DFT results

| Compound | Symmetry | Case | Method | Remark | Electronic DOS in a window of about ±0.4 eV centered on the Fermi energy [states/eV per atom] |
|---|---|---|---|---|---|
| MgScNi₄ | F4̄3m, No. 216 | neutral Sc on the Mg site, periodic cell with 24 atoms | HISS | - | 0.427 |
| HfTaVC₂ | R3m, No. 160 | neutral Hf-site vacancy, periodic cell with 35 atoms | r2SCAN+D3(BJ)-ATM | - | 0.462 |
| Rh₃Ge₂ | P3̄m1, No. 164 | neutral Rh-site vacancy (12-fold site), periodic cell with 30 atoms | DFT (r2SCAN) | doubtful | 0.308 |
| Be17Zr2 | R-3m | - | DFT-PBEsol | - | 0.162 |